Simulation summary

| compound | space group | system | functional | result |
|---|---|---|---|---|
| triclinic Ba3As2P4N8O6 | P-1, No. 2 | uniaxial strain ∥ [001]: -2.4% | r²SCAN | maximum distance from Ba to its first-shell neighbors 3.135 Å; strain averaged over the two transverse directions 0.671 % |
| Ba2Ag5LaSe5S | Cm | +0.5% biaxial strain in the (010) plane | r²SCAN | maximum distance from Ba to its first-shell neighbors 3.367 Å; relative change in the (010) interplanar spacing -0.394 % |